Computed values

| compound | space group | case | method | result | experimental value |
|---|---|---|---|---|---|
| ordered In0.75Ga0.25P | P-4m2 | - | DFT-PBEsol | elastic constant C13 54.84 GPa; elastic constant C33 103.3 GPa; elastic constant C44 46.87 GPa; Poisson's ratio (Hill average) 0.283; Vickers hardness (empirical estimate) 5.409 GPa; longitudinal speed of sound in a polycrystal 5.039 km/s | - |
| InAl2P2As | I-4m2 | - | DFT-PBEsol | elastic constant C13 57.68 GPa; elastic constant C33 107.9 GPa; elastic constant C44 50.51 GPa; Poisson's ratio (Hill average) 0.280; Vickers hardness (empirical estimate) 5.853 GPa; longitudinal speed of sound in a polycrystal 5.847 km/s | - |
| ordered Sc0.5In0.5N | P4/mmm | - | DFT-PBEsol | elastic constant C13 128.1 GPa; elastic constant C33 309.9 GPa; elastic constant C44 130.1 GPa; Poisson's ratio (Hill average) 0.242; longitudinal speed of sound in a polycrystal 7.368 km/s; transverse speed of sound in a polycrystal 4.295 km/s | - |
| ordered Ta0.5Nb0.5C | P-6m2 | - | DFT (r2SCAN) | elastic constant C13 136.3 GPa; elastic constant C33 749.6 GPa; elastic constant C44 52.31 GPa; Drude plasma energy (mean over directions) 5.292 eV; Drude plasma energy (in the basal plane) 5.730 eV; Drude plasma energy (along c) 4.284 eV | - |
| WTiN | R3m | - | DFT-PBEsol | elastic constant C13 205.5 GPa; elastic constant C33 461.6 GPa; elastic constant C44 47.17 GPa; Drude plasma energy (mean over directions) 4.745 eV; Drude plasma energy (in the basal plane) 4.769 eV; Drude plasma energy (along c) 4.697 eV | - |
| CsAu3Te2 | P-3m1 | - | DFT-PBEsol | elastic constant C13 11.06 GPa; elastic constant C33 11.27 GPa; elastic constant C44 12.51 GPa; Poisson's ratio (Hill average) 0.307; longitudinal speed of sound in a polycrystal 1.531 km/s; transverse speed of sound in a polycrystal 0.808 km/s | - |
| SrMoS4 | I41/a | - | DFT-PBEsol | elastic constant C13 29.52 GPa; elastic constant C33 50.23 GPa; elastic constant C44 12.31 GPa; Poisson's ratio (Hill average) 0.375; longitudinal speed of sound in a polycrystal 3.890 km/s; transverse speed of sound in a polycrystal 1.738 km/s | - |
| ZrHfC | R3m | - | DFT-PBEsol | elastic constant C13 70.90 GPa; elastic constant C33 227.3 GPa; elastic constant C44 49.97 GPa; Drude plasma energy (mean over directions) 3.956 eV; Drude plasma energy (in the basal plane) 4.225 eV; Drude plasma energy (along c) 3.353 eV | - |
| Ga2AlP3 | P3m1 | - | DFT-PBEsol | elastic constant C13 42.45 GPa; elastic constant C33 171.6 GPa; elastic constant C44 44.41 GPa; Poisson's ratio (Hill average) 0.254; Vickers hardness (empirical estimate) 7.607 GPa; longitudinal speed of sound in a polycrystal 6.560 km/s | - |
| O3-NaTiO2 | R-3m | - | DFT-PBEsol | elastic constant C13 60.46 GPa; elastic constant C33 240.5 GPa; elastic constant C44 71.48 GPa; Poisson's ratio (Hill average) 0.232; longitudinal speed of sound in a polycrystal 7.822 km/s; transverse speed of sound in a polycrystal 4.622 km/s | - |
| CuPt-ordered InGaP2 | R3m | - | DFT-PBEsol | elastic constant C13 40.36 GPa; elastic constant C33 149.4 GPa; elastic constant C44 35.45 GPa; Poisson's ratio (Hill average) 0.272; Vickers hardness (empirical estimate) 6.016 GPa; longitudinal speed of sound in a polycrystal 5.307 km/s | - |
| TlYS2 | R-3m | - | DFT-PBEsol | elastic constant C13 34.11 GPa; elastic constant C33 90.67 GPa; elastic constant C44 31.34 GPa; Poisson's ratio (Hill average) 0.261; longitudinal speed of sound in a polycrystal 3.917 km/s; transverse speed of sound in a polycrystal 2.229 km/s | - |
| ZrNbC | R3m | - | DFT-PBEsol | elastic constant C13 107.0 GPa; elastic constant C33 274.6 GPa; elastic constant C44 19.14 GPa; Drude plasma energy (mean over directions) 4.510 eV; Drude plasma energy (in the basal plane) 4.321 eV; Drude plasma energy (along c) 4.866 eV | - |
| ordered Al0.25Sc0.25In0.5N | R-3m | - | DFT-PBEsol | elastic constant C13 99.68 GPa; elastic constant C33 407.8 GPa; elastic constant C44 101.0 GPa; Poisson's ratio (Hill average) 0.259; longitudinal speed of sound in a polycrystal 7.359 km/s; transverse speed of sound in a polycrystal 4.196 km/s | - |
| AlB2-type YB2 | - | - | DFT-PBEsol | elastic constant C13 86.35 GPa; elastic constant C33 351.1 GPa; elastic constant C44 172.1 GPa; Poisson's ratio (Hill average) 0.145; longitudinal speed of sound in a polycrystal 8.657 km/s; transverse speed of sound in a polycrystal 5.580 km/s | - |
| TaRu2Al | P4/mmm | - | DFT (r2SCAN) | elastic constant C13 144.1 GPa; elastic constant C33 456.9 GPa; elastic constant C44 120.2 GPa; Poisson's ratio (Hill average) 0.269; longitudinal speed of sound in a polycrystal 6.015 km/s; transverse speed of sound in a polycrystal 3.383 km/s | - |
| NaInSe2 | R-3m | - | DFT-PBEsol | elastic constant C13 22.18 GPa; elastic constant C33 60.98 GPa; elastic constant C44 22.57 GPa; Poisson's ratio (Hill average) 0.250; longitudinal speed of sound in a polycrystal 3.828 km/s; transverse speed of sound in a polycrystal 2.209 km/s | - |
| 4H-Au | P63/mmc | - | DFT-PBEsol | elastic constant C13 142.1 GPa; elastic constant C33 222.8 GPa; elastic constant C44 19.43 GPa; Drude plasma energy (mean over directions) 8.669 eV; Drude plasma energy (in the basal plane) 8.730 eV; Drude plasma energy (along c) 8.545 eV | Au (Fm-3m): plasma energy 9.01 eV (unscreened Drude value), plasma energy 8.89 eV (Drude fit to optical data), plasma energy 8.83 eV (optical constants) |
| LiBi | P4/mmm | - | DFT-PBEsol | elastic constant C13 25.69 GPa; elastic constant C33 43.09 GPa; elastic constant C44 9.45 GPa; Poisson's ratio (Hill average) 0.341; longitudinal speed of sound in a polycrystal 2.732 km/s; transverse speed of sound in a polycrystal 1.342 km/s | - |
| CaMg2Bi2 | P-3m1 | under an applied pressure of 4 GPa | DFT-PBEsol | elastic constant C13 35.67 GPa; elastic constant C33 81.70 GPa; elastic constant C44 34.27 GPa; Poisson's ratio (Hill average) 0.277; longitudinal speed of sound in a polycrystal 3.853 km/s; transverse speed of sound in a polycrystal 2.139 km/s | - |
| chalcopyrite LiGaTe2 | I-42d | - | DFT-PBEsol | elastic constant C13 25.91 GPa; elastic constant C33 41.49 GPa; elastic constant C44 18.39 GPa; Poisson's ratio (Hill average) 0.316; longitudinal speed of sound in a polycrystal 3.133 km/s; transverse speed of sound in a polycrystal 1.626 km/s | - |
| RhAgCu2 | P3m1 | - | DFT-PBEsol | elastic constant C13 108.7 GPa; elastic constant C33 282.1 GPa; elastic constant C44 44.22 GPa; Drude plasma energy (mean over directions) 6.645 eV; Drude plasma energy (in the basal plane) 7.098 eV; Drude plasma energy (along c) 5.629 eV | - |
| TaHfC2 | P-3m1 | - | DFT-PBEsol | elastic constant C13 113.4 GPa; elastic constant C33 694.2 GPa; elastic constant C44 124.0 GPa; Drude plasma energy (mean over directions) 5.003 eV; Drude plasma energy (in the basal plane) 5.013 eV; Drude plasma energy (along c) 4.983 eV | - |
| CuAu-ordered GaP0.5As0.5 | P-4m2 | - | DFT-PBEsol | elastic constant C13 54.14 GPa; elastic constant C33 121.8 GPa; elastic constant C44 60.45 GPa; Poisson's ratio (Hill average) 0.241; Vickers hardness (empirical estimate) 7.243 GPa; longitudinal speed of sound in a polycrystal 5.430 km/s | - |
| 2H-AlN | - | under an applied pressure of 1.5 GPa | DFT-PBEsol | elastic constant C13 113.0 GPa; elastic constant C33 361.9 GPa; elastic constant C44 111.2 GPa; Poisson's ratio (Hill average) 0.259; longitudinal speed of sound in a polycrystal 10.59 km/s; transverse speed of sound in a polycrystal 6.042 km/s | AlN (P63mc) at ambient pressure: C44 125 GPa, longitudinal speed of sound 10.72 km/s (ceramic, hot pressed, 1% porosity); AlN (hexagonal, P63mc) at ambient pressure: Poisson's ratio 0.25 (ceramic); AlN (wurtzite, P63mc) at ambient pressure: C13 99 GPa (298 K), C33 395 GPa, transverse speed of sound 6333 m/s |
| dhcp La | P6_3/mmc | - | DFT-PBEsol | elastic constant C13 8.69 GPa; elastic constant C33 62.53 GPa; elastic constant C44 16.47 GPa; Drude plasma energy (mean over directions) 4.104 eV; Drude plasma energy (in the basal plane) 3.961 eV; Drude plasma energy (along c) 4.376 eV | - |
| GaAlSb2 | P-4m2 | -1.2% biaxial strain in the (001) plane | DFT-PBEsol | elastic constant C13 41.21 GPa; elastic constant C33 88.05 GPa; elastic constant C44 38.16 GPa; energy relative to the unstrained cell 2.451 meV/atom; mean in-plane stress, positive in tension -1.011 GPa; Poisson's ratio (Hill average) 0.271 | - |
| AgCuGe2 | P-3m1 | - | DFT-PBEsol | elastic constant C13 64.18 GPa; elastic constant C33 159.6 GPa; elastic constant C44 33.97 GPa; Drude plasma energy (mean over directions) 7.582 eV; Drude plasma energy (in the basal plane) 8.194 eV; Drude plasma energy (along c) 6.176 eV | - |
| breithauptite (NiSb) | P63/mmc | - | DFT-PBEsol | elastic constant C13 89.99 GPa; elastic constant C33 199.6 GPa; elastic constant C44 70.18 GPa; Poisson's ratio (Hill average) 0.309; longitudinal speed of sound in a polycrystal 4.792 km/s; transverse speed of sound in a polycrystal 2.518 km/s | - |
| AgMo3 | P4/mmm | - | DFT-PBEsol | elastic constant C13 186.4 GPa; elastic constant C33 244.3 GPa; elastic constant C44 102.4 GPa; Poisson's ratio (Hill average) 0.356; longitudinal speed of sound in a polycrystal 5.346 km/s; transverse speed of sound in a polycrystal 2.529 km/s | - |
| ordered AlAs0.5P0.5 | R-3m | - | DFT (r2SCAN) | elastic constant C13 61.50 GPa; elastic constant C33 168.7 GPa; elastic constant C44 59.66 GPa; Drude plasma energy (mean over directions) 5.005 eV; Drude plasma energy (in the basal plane) 5.159 eV; Drude plasma energy (along c) 4.682 eV | - |
| nickeline (NiAs) | P63/mmc | at 4 GPa | DFT-PBEsol | elastic constant C13 127.8 GPa; elastic constant C33 266.7 GPa; elastic constant C44 73.29 GPa; Poisson's ratio (Hill average) 0.353; longitudinal speed of sound in a polycrystal 5.511 km/s; transverse speed of sound in a polycrystal 2.629 km/s | - |